We ran DFT (r2SCAN) on Sr4Pt2Pd [R-3m] and found that its density is 7.092 g/cm³, its mean distance to the nearest neighbour is 3.174 Å, its lattice constant a is 5.194 Å, its lattice constant c is 25.47 Å and its mean distance from Sr to its 5 nearest neighbours is 3.178 Å. When Al3GaN4 [I-42m] is calculated with DFT (r2SCAN), the density is 4.027 g/cm³, the mean distance to the nearest neighbour is 1.896 Å, the lattice constant a is 4.402 Å, the lattice constant c is 8.799 Å and the mean distance from Al to its 4 nearest neighbours is 1.889 Å. When Ba4Pt8As3P [C222] is calculated with DFT (r2SCAN), the density is 8.985 g/cm³, the mean distance to the nearest neighbour is 2.633 Å, the lattice constant a is 7.417 Å, the lattice constant b is 15.90 Å, the lattice constant c is 7.414 Å and the mean distance from P to its 4 nearest neighbours is 2.278 Å. When InAlGa2P3As [Pm] is calculated with hybrid DFT (HSE06), the density is 4.194 g/cm³, the mean distance to the nearest neighbour is 2.394 Å, the lattice constant a is 6.534 Å, the lattice constant b is 3.963 Å, the lattice constant c is 6.866 Å and the β of the conventional cell is 90.02 °.